DFT results

[DFT-r2SCAN] α-quartz SiO2 (space group P3221), Ge on Si's site next to interstitial O, charge 0 (remark: such values missed their lab check): Si 2p BE shift vs. defect-free bulk in the initial-state approximation (single atom 3.6 Å from the defect centre, higher-valued of 2 environments at this distance) = 0.05 eV, initial-state chemical shift of the silicon 2p binding energy for one atom 3.8 Å from the centre of the defect, referenced to the perfect lattice = -0.02 eV, initial-state chemical shift of the oxygen 1s binding energy for one atom 3.9 Å from the centre of the defect, referenced to the perfect lattice = -0.02 eV
[r2SCAN+rVV10] polar orthorhombic (Pca21) HfO2 with Be on 3.12% of the cation sites and compensating vacancies on 1.56% of the O sites, (001) film at +2% biaxial strain, one quasi-random Hf31BeO63 cell, single domain, axis 1 the long one and 3 along the polarization as counted from fluorite (remark: not checked against measurements): second-order elastic constant C11 = 255 GPa, second-order elastic constant C22 = 360 GPa, second-order elastic constant C33 = 336 GPa, second-order elastic constant C23 = 101 GPa, second-order elastic constant C13 = 68 GPa, second-order elastic constant C12 = 80 GPa
[DFT-HSE06] Si4O5N2 on (001) silicon, Si dangling bond (backed by three Si, a model of the Pb1 centre) with added NH2 near the interface, 1.1 Å into the Si from interface 2 (remark: one site in one model; the site was built around H, so may be tight; a lower structure may be missing; not checked against measurements): dissociation energy into the defect plus a free NH2 radical (positive if bound), charge 0 conserved = 2.90 eV, binding energy (positive if bound) relative to a free NH2 radical (Fermi level at the VBM of Si) = 2.77 eV, binding energy (positive if bound) relative to a free NH2 radical (Fermi level at mid-gap of Si) = 2.90 eV, binding energy (positive if bound) relative to a free NH2 radical (Fermi level at the CBM of Si) = 2.90 eV
[r2SCAN+rVV10] Zn_Ga point defect in suspended monolayer GaSe (remark: a lower bound, as the guest's own compounds aren't counted; not checked against measurements): E_form (neutral, Ga-rich, hcp Zn reservoir) = 0.94 eV, E_form (neutral, Se-rich, hcp Zn reservoir) = -0.32 eV
[optB88-vdW//rev-vdW-DF2] surface reaction SiClCH3(ads) → SiCH3(ads) + Cl(ads) on C49-TiSi2(021) with Si termination (lattice parameters a < c < b) (remark: not checked against measurements): reaction energy relative to isolated adsorbed species, without coadsorbate interactions = -0.54 eV
[r2SCAN+rVV10] single Ti atom on suspended graphene with a one-ring pore (six C atoms removed) and N substituted at its 6 rim sites (remark: this method missed its lab check): depth of the deepest binding site below the free-atom energy (positive if bound) = 6.58 eV, energy relative to bulk Ti at its deepest site = -1.71 eV, ΔE_min (ref. adatom on pristine sheet) = -5.08 eV
[scalar-relativistic PBE0] an isolated pair of neutral H and Ru atoms, lowest electronic state found, relative to the separate atoms (remark: not checked against measurements): potential energy of interaction with the atoms 0.25 Å apart = 581.1 eV, potential energy of interaction with the atoms 0.3 Å apart = 401.2 eV, potential energy of interaction with the atoms 0.35 Å apart = 284.8 eV, potential energy of interaction with the atoms 0.4 Å apart = 204.6 eV, potential energy of interaction with the atoms 0.45 Å apart = 148.2 eV, potential energy of interaction with the atoms 0.5 Å apart = 108.0 eV
[transition-state theory on PBE0-D3(BJ)] gas-phase reaction Ti(OMe)3(OiPr) → TiH(OMe)3 + Me2CO (remark: not checked against measurements; the saddle lies below the separated products): base-10 logarithm of the high-pressure limiting rate constant (in s⁻¹) at 200 °C = -8.9, base-10 logarithm of the high-pressure limiting rate constant (in s⁻¹) at 300 °C = -5.0, base-10 logarithm of the high-pressure limiting rate constant (in s⁻¹) at 400 °C = -2.2